Computed values

We ran rev-vdW-DF2 on SiF4 adsorbed on Si-terminated ZrSi2(021) (axes c < a < b) and found that its longest intra-adsorbate F-Si bond length is 1.58 Å.